DFT results

Formula  Space group  Case  Functional  Hydrogen–hydrogen bond distance in the defect centre [angstrom]
α-quartz silicon dioxide  -  hydrogen interstitial paired with a hydrogen interstitial (H_i–H_i), q = 0, point group C2  HSE06 at r2SCAN's lattice  0.735
wurtzite AlN  P63mc  interstitial H next to interstitial H, charge 0, C3v symmetry  RPBE at r2SCAN's lattice  0.746